According to DFT-r2SCAN, hexagonal C3 Ca3 Ir1 N3 in P6_3/m has an elastic constant (C11) of 112 GPa, an elastic constant (C12) of 77.1 GPa, an elastic constant (C13) of 34.7 GPa, an elastic constant (C33) of 140 GPa and an elastic constant (C44) of 21.7 GPa. According to DFT-r2SCAN, monoclinic Ga4 Hf3 Zn2 in C2/m has an elastic constant (C46) of 9.9 GPa. According to DFT-r2SCAN, monoclinic B8 Bi2 O15 in P2_1 has an elastic constant (C46) of -6.1 GPa. At the r2SCAN+U level, orthorhombic F8 Mn3 Zn1 in C222 shows an elastic constant (C44) of 8.8 GPa, an elastic constant (C55) of 22.7 GPa and an elastic constant (C66) of 20.4 GPa. According to DFT-r2SCAN, orthorhombic Ba1 Mg1 Si1 in Pnma has an elastic constant (C44) of 39.1 GPa, an elastic constant (C55) of 21.3 GPa and an elastic constant (C66) of 36.6 GPa. According to DFT-r2SCAN, Sc4Pt2Al in R-3m has an elastic constant (C11) of 158 GPa, an elastic constant (C12) of 102 GPa, an elastic constant (C13) of 72.0 GPa, an elastic constant (C33) of 166 GPa, an elastic constant (C44) of 48.7 GPa and an elastic constant (C14) of -0.8 GPa. At the r2SCAN+U level, triclinic Mn1 O14 P4 V1 in P1 shows an elastic constant (C44) of 60.6 GPa, an elastic constant (C55) of 51.8 GPa, an elastic constant (C66) of 31.3 GPa, an elastic constant (C14) of -4.1 GPa, an elastic constant (C15) of -2.3 GPa and an elastic constant (C16) of 21.0 GPa. According to DFT-r2SCAN, orthorhombic B4 Mo2 Nb1 W1 in Amm2 has an elastic constant (C11) of 572 GPa, an elastic constant (C12) of 195 GPa, an elastic constant (C13) of 206 GPa, an elastic constant (C22) of 536 GPa, an elastic constant (C23) of 209 GPa and an elastic constant (C33) of 542 GPa. According to r2SCAN+rVV10, triclinic C26H18N4 in P-1 has an elastic constant (C44) of 3.9 GPa, an elastic constant (C55) of 3.3 GPa, an elastic constant (C66) of 8.0 GPa, an elastic constant (C14) of -0.6 GPa, an elastic constant (C15) of -0.2 GPa and an elastic constant (C16) of 0.4 GPa. According to DFT-r2SCAN, MnAg7 in Fm-3m has an elastic constant (C11) of 122 GPa, an elastic constant (C12) of 90.6 GPa and an elastic constant (C44) of 46.0 GPa. According to DFT-r2SCAN, YSc2P3 in P-3m1 has an elastic constant (C11) of 182 GPa, an elastic constant (C12) of 49.5 GPa, an elastic constant (C13) of 60.8 GPa, an elastic constant (C33) of 170 GPa, an elastic constant (C44) of 78.0 GPa and an elastic constant (C14) of 16.8 GPa. According to DFT-r2SCAN, sigma-Ta2Al in P42/mnm has an elastic constant (C11) of 348 GPa, an elastic constant (C12) of 102 GPa, an elastic constant (C13) of 107 GPa, an elastic constant (C33) of 339 GPa, an elastic constant (C44) of 93.0 GPa and an elastic constant (C66) of 111 GPa. At the DFT-r2SCAN level, Ba2Pd6ZnAs in C2/m shows an elastic constant (C46) of -11.7 GPa. At the DFT-r2SCAN level, monoclinic Ba1 Rh1 Sn1 in C2/m shows an elastic constant (C46) of 5.7 GPa. According to r2SCAN+rVV10, triclinic Cs4 P2 Pt1 S8 in P-1 has an elastic constant (C44) of 8.4 GPa, an elastic constant (C55) of 7.6 GPa, an elastic constant (C66) of 6.6 GPa, an elastic constant (C14) of -1.6 GPa, an elastic constant (C15) of 0.4 GPa and an elastic constant (C16) of -3.6 GPa. According to r2SCAN+rVV10, monoclinic AlC4N2H4Br3 in C2/c has an elastic constant (C11) of 29.2 GPa, an elastic constant (C12) of 8.4 GPa, an elastic constant (C13) of 20.1 GPa, an elastic constant (C22) of 18.0 GPa, an elastic constant (C23) of 7.4 GPa and an elastic constant (C33) of 52.5 GPa.